First-principles data

substitutional Cl on the Ru sublattice at the Σ7 (321)/[-111] STGB in CsCl-type RuAl, substituting for Ru 2.1 Å from the boundary plane, one solute atom per 1.00 nm²
functional: DFT-r2SCAN
remark: not checked against measurements
E_seg vs. substitutional solute in bulk RuAl (E_seg < 0: segregation favored): -1.10 eV